crystal; system; method; remark; result
the gas-phase dissociation GeEt3Cl → GeEt2Cl + C2H5; -; r2SCAN-D4//ωB97X-D3(BJ); not checked against measurements; BDE at 0 K 2.93 eV
gaseous Hf(OtBu)4⁻; doublet, anion of: tetrakis(tert-butoxo)hafnium; ωB97X-D3(BJ); the ion is at best metastable; "r(Hf-O) (center to ligand) 2.026 Å; smallest oxygen–hafnium–oxygen angle 90 deg; largest O–Hf–O bond angle 174 deg"